DFT results

Crystal	Space group	System	Functional	Remark	Result
InGaZnO4 (indium gallium zinc oxide)	No. 10	complex of a Li atom occupying a Zn lattice site and an In monovacancy (Li(Zn)–V(In)), cation-ordered structure, In site coordinated by 6 O, average distance 2.19 Å, total magnetic moment 2 μB for q = -2 and 1 μB for q = -3	DD-r²SCAN + one-dimensional multiphonon theory with HSE06 coupling	one charge is never the lowest (negative U); the pair isn't bound at some charges; such values missed their lab check badly, and real capture can be far faster	direct multiphonon electron capture cross-section at 300 K, charge state -2 1.1e-19 cm²
ordered Sc0.125Al0.875N	No. 8	Mo atom occupying an Al lattice site (Mo(Al)), chemically ordered alloy, 2a site, 4 N neighbors, mean bond length 1.91 Å	DD-RSH-CAM	-	maximum stable charge state 3 e
Si(001)/SiO2/Al2O3 stack	-	Al atom (bonded to 5 O at 1.72 to 2.00 Å; 0.9 Å into the amorphous SiO2 from the SiO2/Al2O3 interface nearest the channel's upper face) in a stack	HSE06 ΔSCF	atoms' shifts narrowly missed their lab check; one small model of the interface; the frozen core made Al's shifts 12% off in test molecules; includes this model's interface dipole	core-level shift (CLS) of Al 2p from its mean binding energy at interior sites of the amorphous Al2O3 1.02 eV
diamond-cubic germanium	No. 227	substitutional Y impurity (Y(Ge)), N↑ − N↓ equivalent to 0 μB at q = +1 and 1 μB at q = 0	DFT-HSE06	it has rearranged away from the named sites; one charge is never the lowest (negative U); from an extrapolated curve; such barriers missed their lab check, and real ones can be far lower	Eb,n (classical, CC diagram, q = +1 before capture) 2.50 eV; height of the crossing point above the initial-state minimum in the configuration coordinate diagram, hole capture at q = 0 0.00 eV
the gas-phase dissociative ionization e⁻ + CHFI → CFI + H⁺ + 2 e⁻	-	-	r²SCAN-D4//ωB97X-D3(BJ)	not checked against measurements	thermodynamic energy threshold E_thr at 0 K 17.06 eV
CH3CH2CH3 adsorbed on Ir(211)	-	-	optB88-vdW//rev-vdW-DF2	the same calculation in rev-vdW-DF2 missed its lab check	adsorption energy E_ads (negative = bound) -0.57 eV; formation energy w.r.t. CH4(g) + H2(g) 0.77 eV
single Bi atom on defective monolayer h-BN (free-standing, 4-atom vacancy: one B and its three first neighbours)	-	at the saddle point for penetration through the sheet	r²SCAN+rVV10	-	atom-to-midplane distance of the sheet 0.07 Å; Bader partial charge of bismuth -0.05 e; m_Hirshfeld(Bi) 0.07 Bohr magnetons; spin moment of the whole cell (N↑ − N↓) 1 Bohr magnetons; shortest bismuth–boron distance 2.29 Å; ΔE_def(sheet) 4.99 eV
amorphous In-Ga-Zn-O (In:Ga:Zn = 2:1:1)	-	O atom (bonded to 3 In and 1 Ga; 3.54 Å from the defect) at interstitial H (charge -1; as a hydroxyl; nearest metals In at 2.5 Å, In at 2.7 Å, Zn at 2.8 Å, Zn at 2.8 Å and In at 2.9 Å)	LAK on r²SCAN geometries	such values missed their lab check; a learned potential made the glass; the structure isn't a minimum in HSE06; metals trap two of the electrons, and in HSE06 such forms are almost never as stable as charge +1; includes a lasting rearrangement of the glass	oxygen-17 quadrupolar coupling C_Q 2.70 MHz